DFT results

| crystal | symmetry | functional | result |
|---|---|---|---|
| Al2Si2O7 | C2/m | r²SCAN | volume 9.8 Å³ per atom |
| In2AlN2 | Pm | r²SCAN | magnetic moment 0.00 μ_B/atom |
| PtCoBaO4 | P-1 | r2SCAN+U | volume 14.0 Å³ per atom |
| Rh2Co | P4_2/mnm | r²SCAN | magnetic moment 1.35 μ_B/atom |